Simulation summary

DFT (r2SCAN) run on B1 lead(II) selenide, +1.8% shear strain between [001] and [110] (remark: without LO-TO splitting) finished: highest-frequency Γ mode without LO–TO splitting = 36 cm⁻¹ [experimental value: unstrained PbSe (Fm-3m): zone-centre TO phonon = 43.6 cm⁻¹ (far-infrared reflection)]